{"formula": "ZrTiS4", "sg": "C2/m", "case": "V_{Ti} center, in the growth regime where the defect forms most readily", "xc": "r2SCAN+rVV10 with HSE06 band edges", "remark": "further charges may be stable", "ΔE_f(q = +2) with the Fermi energy at the VBM [eV]": 1.93, "ΔE_f(q = 0) with the Fermi energy at the VBM [eV]": 2.74, "ΔE_f(q = -1) with the Fermi energy at the VBM [eV]": 4.04, "ΔE_f(q = -2) with the Fermi energy at the VBM [eV]": 4.10, "ΔE_f(q = -4) with the Fermi energy at the VBM [eV]": 5.65}
{"formula": "zinc-blende SiGe", "sg": "F-43m", "case": "As on Si's site next to P on Si's site, an ordered alloy", "xc": "HSE06", "remark": "As_Si–P_Si(+1) can rearrange into a lower defect; As_Si–P_Si can rearrange into a lower defect; P_Si(+1) can rearrange into a lower defect", "pair binding energy for (As_{Si}-P_{Si}) (q = +1) from As_{Si} (q = +1) + P_{Si} (q = +1) + e⁻ (positive means attraction) [eV]": -0.09}
{"formula": "GaAl3Sb4", "sg": "P-43m", "case": "Mg_{Ga} center", "xc": "DD-RSH-CAM", "(0/−) acceptor level above the valence band [eV]": 0.04, "(0/−) acceptor level below the conduction band [eV]": 1.19}
{"formula": "MgZnSe2", "sg": "P3m1", "case": "(11-20) surface, ending in MgZnSe2 over MgZnSe2", "xc": "r2SCAN+rVV10", "out-of-plane displacement of outer magnesium atoms (positive away from the slab centre) [angstrom]": -0.30, "out-of-plane displacement of outer zinc atoms (positive away from the slab centre) [angstrom]": -0.56}